Computed values

monoclinic IGZO [P2/m], nearest-neighbor Zn_Ga–Ga_Zn pair, cation-ordered supercell, global-minimum configuration found per charge state
functional: HSE06 hybrid DFT
remark: not checked against measurements
lowest principal value of the elastic dipole (positive if it expands the crystal) (charge 0): -1.4 eV
middle principal value of the elastic dipole (positive if it expands the crystal) (charge 0): 0.9 eV
highest principal value of the elastic dipole (positive if it expands the crystal) (charge 0): 1.5 eV

H-covered Si(001)-2×1, with its top layer of Ge, reaction H* + H* → H2(g) (recombinative desorption) at the two atoms of one dimer (Ge-H and Ge-H), slab model with a 2.36 nm² lateral cell
functional: transition-state theory on rev-vdW-DF2//r2SCAN+rVV10
remark: r2SCAN+rVV10 missed its lab check on barriers
log10 of the rate constant of crossing the barrier in s⁻¹ (400 °C): -1.1
log10 of the rate constant of crossing the barrier in s⁻¹ (600 °C): 2.3
log10 of the rate constant of crossing the barrier in s⁻¹ (800 °C): 4.5
log10 of the rate constant of crossing the barrier in s⁻¹ (1000 °C): 5.9

amorphous In-Ga-Zn oxide (In:Ga:Zn = 2:1:3), O atom (neighbours Zn at 1.93 Å (which has 4 O), Zn at 1.96 Å (4 O), Zn at 2.00 Å (4 O), In at 2.29 Å (5 O); 2.48 Å from the defect) at an O vacancy (charge +2; the missing O was bonded to 1 In, 1 Ga and 2 Zn; nearest metals Zn at 2.1 Å, Zn at 2.1 Å, In at 2.4 Å, Ga at 2.6 Å and In at 3.0 Å)
functional: r2SCAN meta-GGA
remark: such values missed their lab check; a learned potential made the glass
quadrupole coupling C_Q of ¹⁷O: -1.38 MHz
field-gradient asymmetry η: 0.89

gaseous OsMe2⁺, quartet, cation of: dimethylosmium
functional: ωB97X-D3(BJ)
zero-point energy: 1.919 eV

fcc Cu(001) / 4 atomic planes of rock-salt TiN(001) / fcc Cu(001) junction, written from the bottom layer up, lattice-matched with 13:10:13 surface cells, strains up to 2.4%, close-packed rows misoriented by 15° at the lower interface and 15° at the upper
functional: PBEsol + Landauer transport
remark: the same calculation in r2SCAN missed its lab check on sharp joins of pure metals; an idealized interface
specific resistance: 2.08 fΩ m²
mean electron reflection probability: 69.7 %
Landauer conductance per area: 0.3350 ×10¹⁵ S/m²

amorphous SiO2 with 4.1×10¹⁴ OH/cm², MoOF4 adsorbed on a full inhibitor layer of acetic acid (bound by AcOH + OH* → C2H3O2* + H2O; 3.4 per nm²), 1.45 nm² of surface per supercell
functional: HSE06-D3(BJ)//r2SCAN+rVV10
remark: not checked against measurements; one patch of a glass that a learned potential made; the slab has a lower form
molecular adsorption energy (negative if bound): -1.00 eV

CC(O)O* → CO2* + C* on Mo(321)
functional: r2SCAN+rVV10//rev-vdW-DF2
remark: the same calculation in rev-vdW-DF2 missed its lab check; the saddle has no imaginary mode on a rigid slab; the barrier may be too low, as DFT didn't follow the whole path
activation barrier from the adsorbed reactant: 1.00 eV

RuAl(100) slab with one Pd atom substituted at the Ru site 1.3 Å below its Al-terminated surface
functional: RPBE on rescaled rev-vdW-DF2 geometries
remark: the same calculation in rev-vdW-DF2 missed its lab check on pure metals
substitution energy (Pd taken from solid Pd, Ru returned to solid Ru): -0.49 eV
segregation energy (from the like site 4.3 Å deep, negative if this site is favored): 0.42 eV

the gas-phase dissociation RuBr(CO)2 → Ru(CO)2 + Br
functional: B2GP-PLYP-D3(BJ)//ωB97X-D3(BJ)
remark: not checked against measurements
bond dissociation energy at 0 K: 3.24 eV

cubic boron arsenide [F-43m], N_i, charge state -1
functional: HSE06 hybrid DFT
remark: from a small supercell, whose images affect the defect strongly; rough, as it relaxed to another structure than r2SCAN's; that move may be an artifact of one k-point; rough, as its distortion may be an artifact of one k-point
distance from N to B (the nearest B): 1.39 Å
distance from N to As (the nearest As): 1.72 Å
distance from N to As (the 2nd nearest As): 2.29 Å
distance from N to B (the 2nd nearest B): 2.52 Å

Pt(111)/a-ZrO2/Pt(111), Zr atom (bonded to 6 O at 2.00 to 2.27 Å; 3.9 Å into the amorphous ZrO2 from the electrode's outer plane) in a stack
functional: LAK ΔSCF on r2SCAN geometries
remark: atoms' shifts narrowly missed their lab check; one small model of the interface; the oxide's binding energies are probably too high
difference of the Zr 3d binding energy from that of gaseous ZrF4 (the solid's counted from the Fermi level, and the gas's from the vacuum level): -9.51 eV

W(110) with a terrace F coverage of 0.9 nm⁻², etch step *WF3 + *F → WF4(g) (the W is an adatom, and takes F from the terrace), periodic surface cell, 1.13 nm² in area
functional: RPBE//r2SCAN+rVV10
remark: not checked against measurements; a structure isn't fully relaxed
overall barrier (largest rise from any state to a later one, desorption included): 3.41 eV